crystal & symmetry & system & theory & remark & result & observed \\
\hline
ScMnS2 & P4/mmm & - & PET-OMat-S (machine-learned potential) & - & B$_{0}$ 88 GPa & - \\
Cr1 Ir5 & - & (10$\bar{1}$0) thin film, about 12 Å thick ({11-20} on the underlying hexagonal axes), with Ni for the outermost Ir & r2SCAN meta-GGA & - & spin polarization around the Fermi energy 12.62 %; largest on-site spin moment 2.752 μB & - \\
orthorhombic As3 Ca6 O2 & Fmmm & P-on-As substitution (8-fold site), 1 in 9 & HSE06 hybrid DFT & - & average DOS within approximately ±0.4 eV of the Fermi level 0.428 states/eV per atom & - \\
tetragonal Al1 Si1 Ta4 & I422 & Mo-on-Ta substitution, 1 in 16 & r2SCAN meta-GGA & - & energy of substitution 0.44 eV & - \\
hexagonal Rh1 Sn1 Zr1 & P$\bar{6}$2c & Bi-on-Sn substitution, 1 in 12 & r2SCAN-L & - & average DOS within approximately ±0.4 eV of the Fermi level 0.400 states/eV per atom & - \\
tetragonal Fe1 Re4 Si3 & I4/mcm & - & MACE-MPA-0 (machine-learned potential) & - & enthalpy of formation -0.19 eV per atom & - \\
SrIrO4 & C2/c & (001) surface, 7.6 Å film & MGGAC & - & WF 5.54 eV & - \\
rhombohedral Co4 Ni2 Pt1 & R3m & - & EAM (force field) & - & volume 11.7 Å^3/atom & - \\
monoclinic As2 O3 & C2 & - & rev-vdW-DF2 & - & calculated minimum direct band gap 3.907 eV & As2 O3 (monoclinic, P21/c): band gap = 4.0 eV \\
trigonal In2 Mg1 Rh3(10$\bar{1}$0) & P$\bar{3}$m1 & 11.6 Å film & HSE03 & - & calculated E$_{g}$ 0.00 eV & - \\
HfTiZr8In2 & C2/m & - & r2SCAN meta-GGA & - & aggregate shear-wave velocity V$_{S}$ 2.333 km/s; Debye temperature from elastic constants 276.6 K & - \\
orthorhombic Al1 O3 Y1 & Pnma & - & r2SCAN meta-GGA & - & enthalpy of formation -3.70 eV per atom & formation enthalpy = -1813.4 kJ/mol (perovskite, 298 K) \\
TlTaSe3 & Pnma & - & HSE12 & - & calculated minimum direct band gap 1.167 eV & - \\
triclinic As1 Cd4 Hg2 Mg2 Te7 & P1 & close pair & DFT-LDA & doubtful: it includes the strain energy of another functional's geometry & energy change ΔE on forming the pair from isolated defects -0.007 eV & - \\
orthorhombic In2 N7 Sc2 Y3 & Imm2 & Pb-on-In substitution (site 2 of 2), 1 in 4 & r2SCAN meta-GGA & - & energy of substitution 2.67 eV & - \\
rhombohedral Al1 Co1 Ir1 Ta1 & R3m & neutral interstitial H atom, 32-atom cell, from the pure elements & SevenNet-l3i5 (machine-learned potential) & - & energy of formation -0.18 eV & - \\
cubic O2 Sn1(001) & Fd$\bar{3}$m & 11.2 Å film & r2SCAN meta-GGA & - & mean nearest-neighbour (NN) spacing 2.076 Å; slab thickness between the outermost nuclei 9.370 Å; shortest interatomic distance d$_{min}$ 2.013 Å & - \\
orthorhombic Au5 Ta1(010) & Amm2 & 7.0 Å film & HSE06 hybrid DFT & - & calculated E$_{g}$ 0.00 eV & - \\
orthorhombic Cu2 Mg1 Se4 Si1 & Pmn2$_{1}$ & B-on-Si substitution, 1 in 4 & DFT-LDA & doubtful: it includes the strain energy of another functional's geometry & energy of substitution 1.15 eV & - \\
chalcopyrite AgGaS$_{2}$ & I$\bar{4}$2d & Te-on-Ga substitution, 1 in 8 & r2SCAN meta-GGA & - & total spin magnetic moment of the cell 1 μB; largest on-site spin moment 0.252 μB & - \\
trigonal As2 In6 N3 P1(10$\bar{1}$0) & P31m & 11.5 Å film & r2SCAN meta-GGA & - & mean nearest-neighbour (NN) spacing 2.246 Å; slab thickness between the outermost nuclei 11.07 Å; shortest interatomic distance d$_{min}$ 2.065 Å & - \\
tetragonal PbTiO3 & P4mm & V substituting for Ti, 1 in 8 & PBEsol+U & - & calculated maximum gap around the Fermi energy 2.043 eV; calculated E$_{LUMO}$ − E$_{HOMO}$ 2.043 eV & - \\
monoclinic Hf2 Nb1 S8 Zr1 & Pm & neutral S self-interstitial, 24-atom cell & HISS & - & average DOS within approximately ±0.4 eV of the Fermi level 0.016 states/eV per atom & - \\
HfZrTi4N6 & P3m1 & C substituting for N (site 2 of 6), 1 in 24 & r2SCAN meta-GGA & - & energy of substitution 1.42 eV & - \\